Computed values

## titanium copper arsenide Ti2CuAs3 (P-4m2)
r2SCAN results
resistivity–mean free path product along the worst axis: 25.2 ×10⁻¹⁶ Ω m²

## Mo2GeC (P6_3/mmc)
r2SCAN results
resistivity–mean free path product along the worst axis: 11.4 ×10⁻¹⁶ Ω m²

## silver gold antimonide Ag7Au4Sb (C2/m)
r2SCAN results
resistivity–mean free path product along the worst axis: 15.9 ×10⁻¹⁶ Ω m²

## barium molybdenum telluride BaMo3Te3 (P6_3/m)
r2SCAN+rVV10 results
resistivity–mean free path product along the worst axis: 117 ×10⁻¹⁶ Ω m²

## LaRh2GeSi (I4mm)
r2SCAN results
resistivity–mean free path product along the worst axis: 21.8 ×10⁻¹⁶ Ω m²

## Ca2HfRh4As3 (P-4m2)
r2SCAN results
resistivity–mean free path product along the worst axis: 28.5 ×10⁻¹⁶ Ω m²

## RhAu6Zn12 intermetallic (R-3m)
r2SCAN results
resistivity–mean free path product along the worst axis: 30.4 ×10⁻¹⁶ Ω m²

## MgCuZn4 intermetallic (Pmma)
r2SCAN results
resistivity–mean free path product along the worst axis: 11.9 ×10⁻¹⁶ Ω m²

## yttrium cobalt selenide Y6CoSe5 (C2/m)
r2SCAN results
resistivity–mean free path product along the worst axis: 74.3 ×10⁻¹⁶ Ω m²
current spin polarization: -100 %

## yttrium americium oxide YAm2O6 (Immm)
r2SCAN results
resistivity–mean free path product along the worst axis: 37.4 ×10⁻¹⁶ Ω m²
current spin polarization: 100 %

## La2Zn5Al intermetallic (Cmcm)
r2SCAN results
resistivity–mean free path product along the worst axis: 26.9 ×10⁻¹⁶ Ω m²

## PrPdSn intermetallic (P-62m)
r2SCAN results
resistivity–mean free path product along the worst axis: 48.3 ×10⁻¹⁶ Ω m²

## Sc5AsS5 (C2/m)
r2SCAN results
resistivity–mean free path product along the worst axis: 27.0 ×10⁻¹⁶ Ω m²

## Sc4GaSiN2 (P-6m2)
r2SCAN results
resistivity–mean free path product along the worst axis: 96.3 ×10⁻¹⁶ Ω m²

## ordered CoSb0.5As0.5 (Pmma)
r2SCAN results
resistivity–mean free path product along the worst axis: 24.2 ×10⁻¹⁶ Ω m²

## Rh6PtCu intermetallic (C2/m)
r2SCAN results
resistivity–mean free path product along the worst axis: 10.6 ×10⁻¹⁶ Ω m²

## Nb12PdGa3 intermetallic (Pmmm)
r2SCAN results
resistivity–mean free path product along the worst axis: 18.1 ×10⁻¹⁶ Ω m²

## zirconium bismuth phosphide Zr5Bi3P (P6_3/mcm)
r2SCAN results
resistivity–mean free path product along the worst axis: 30.9 ×10⁻¹⁶ Ω m²

## lanthanum bismuth sulfide La5Bi4S (Immm)
r2SCAN+rVV10 results
resistivity–mean free path product along the worst axis: 61.6 ×10⁻¹⁶ Ω m²

## Sr2Ag4Ga3Sn (P-4m2)
r2SCAN results
resistivity–mean free path product along the worst axis: 74.2 ×10⁻¹⁶ Ω m²

## calcium nickel indium germanide Ca3NiIn3Ge2 (P-62m)
r2SCAN results
resistivity–mean free path product along the worst axis: 35.2 ×10⁻¹⁶ Ω m²

## Y2Sc intermetallic (R3m)
r2SCAN results
resistivity–mean free path product along the worst axis: 66.0 ×10⁻¹⁶ Ω m²
current spin polarization: -9 %

## Y2PdCuAl4 intermetallic (Amm2)
r2SCAN results
resistivity–mean free path product along the worst axis: 47.3 ×10⁻¹⁶ Ω m²

## Y3TiAl8 intermetallic (R3m)
r2SCAN results
resistivity–mean free path product along the worst axis: 44.8 ×10⁻¹⁶ Ω m²

## NbNi7As2 (I4/mmm)
r2SCAN results
resistivity–mean free path product along the worst axis: 54.1 ×10⁻¹⁶ Ω m²
current spin polarization: 21 %

## ScMgRh2 intermetallic (P4/mmm)
r2SCAN results
resistivity–mean free path product along the worst axis: 12.0 ×10⁻¹⁶ Ω m²

## ordered CaNiGe0.5Si0.5 (P4mm)
r2SCAN results
resistivity–mean free path product along the worst axis: 29.8 ×10⁻¹⁶ Ω m²

## Ta5VSn2 intermetallic (P-4m2)
r2SCAN results
resistivity–mean free path product along the worst axis: 20.8 ×10⁻¹⁶ Ω m²

## La4RhPt intermetallic (C2/c)
r2SCAN results
resistivity–mean free path product along the worst axis: 30.2 ×10⁻¹⁶ Ω m²

## Sc2Hf2Sn2C (I4/mmm)
r2SCAN results
resistivity–mean free path product along the worst axis: 28.5 ×10⁻¹⁶ Ω m²
current spin polarization: 3 %

## Ba4Sr3 intermetallic (P6/mmm)
r2SCAN results
resistivity–mean free path product along the worst axis: 91.1 ×10⁻¹⁶ Ω m²
current spin polarization: 15 %

## CaGa6Al2 intermetallic (Immm)
r2SCAN results
resistivity–mean free path product along the worst axis: 21.3 ×10⁻¹⁶ Ω m²